Simulation summary

Within r2SCAN+D3(BJ), Cu2SnS2Se (Imm2) (remark: doubtful: it includes the strain energy of another functional's geometry) is found to have a ΔEf of -0.43 eV/atom. Within PBEsol, Ba2Co2Zn (R-3m) is found to have a ΔEf of 0.06 eV/atom. CoGeY2 (Amm2) was studied in r2SCAN, where its ΔEf equals -0.51 eV/atom. RbSbZn (F-43m) was studied in PBEsol, where its ΔEf equals -0.01 eV/atom. Within r2SCAN+SOC, chalcopyrite copper indium selenide (I-42d) is found to have a ΔEf of -0.56 eV/atom. Experiment gives it a formation enthalpy of -200 kJ/mol. Within r2SCAN+D3(BJ), GaInScY (F-43m) is found to have a ΔEf of -0.59 eV/atom. Within r2SCAN, C4Si4SnTa (P3m1) is found to have a ΔEf of 0.13 eV/atom. Cd2S3TeZn2 (P3m1) was studied in MACE-MPA-0 (machine-learned potential), where its ΔEf equals -0.58 eV/atom. Na2TlPS4 (I-42m) was studied in LDA (remark: doubtful: it includes the strain energy of another functional's geometry), where its ΔEf equals -0.76 eV/atom. As4MgSn2Zn (I-4) was studied in PET-OMat-S (machine-learned potential), where its ΔEf equals -0.24 eV/atom. Within r2SCAN+SOC, Pt2PdGa (Fmmm) is found to have a ΔEf of -0.46 eV/atom. YCu3B2 (P6/mmm) was studied in PET-OMat-S (machine-learned potential), where its ΔEf equals 0.02 eV/atom. Within RPA@r2SCAN, B6Hf2Sc (P6/mmm) is found to have a ΔEf of -0.99 eV/atom. Within PBEsol, beryllium monosulfide (BeS) (P4_2/mnm) is found to have a ΔEf of -1.05 eV/atom. In experiments on BeS (F-43m), the formation enthalpy is -55.8 kcal/mol (298 K). Within PBEsol, Cu2SnZr (Fm-3m) is found to have a ΔEf of -0.21 eV/atom. Within MACE-MPA-0 (machine-learned potential), TaRu3 (I4/mmm) is found to have a ΔEf of -0.15 eV/atom. W3VSe4Te4 (Pmm2) was studied in r2SCAN (remark: doubtful: it includes the strain energy of another functional's geometry), where its ΔEf equals -0.38 eV/atom. Within r2SCAN+rVV10, SnGe7Si4 (P3m1) is found to have a ΔEf of 0.07 eV/atom. Within HSE06, LaO6RuSr2 (R-3) (remark: not the ground state) is found to have a ΔEf of -2.44 eV/atom. N2NbY (P6_3/mmc) was studied in mBEEF, where its ΔEf equals -1.56 eV/atom. K2Na2SeTe (P4mm) was studied in LDA, where its ΔEf equals -1.14 eV/atom. AlAs3In3Sb (Pm) was studied in SOGGA, where its ΔEf equals -0.12 eV/atom. O16Sc5Sr4Y3 (Pm) was studied in r2SCAN, where its ΔEf equals -3.63 eV/atom. Within MACE-MPA-0 (machine-learned potential), NiAl5 (C2/m) is found to have a ΔEf of -0.12 eV/atom.